With r2SCAN+rVV10, we obtain for a free-standing (100) slab of polar orthorhombic (Pca21) ZrO₂ with 6 cation layers (polar axis c, 1×2 cell, bare, doped with 1 Al for Zr and 1 F for O per 51 Å² cell, dopants in the middle layers) (remark: not checked against measurements; the doped film is only metastable) a site-averaged aluminum effective coordination number of 5.9, a mean aluminum bond length ⟨d⟩ of 1.927 Å, a mean QTAIM charge of Al of 2.53 e, a ⟨N_cat⟩ of F of 2, a mean fluorine bond length ⟨d⟩ of 2.150 Å and a mean QTAIM charge of F of -0.87 e.
Calculations on an M-phase (P21/c) HfO₂ (001) film with 6 layers of metal ions and vacuum on both sides (2×1 supercell, non-passivated, 1 Al_Hf and 1 F_O in each 53 Å² cell, dopants placed in the interior (middle) layers) with r2SCAN+rVV10 (remark: not checked against measurements) yield a site-averaged aluminum effective coordination number of 5.1, a mean aluminum bond length ⟨d⟩ of 1.908 Å, a mean QTAIM charge of Al of 2.52 e, a ⟨N_cat⟩ of F of 2, a mean fluorine bond length ⟨d⟩ of 2.220 Å and a mean QTAIM charge of F of -0.82 e.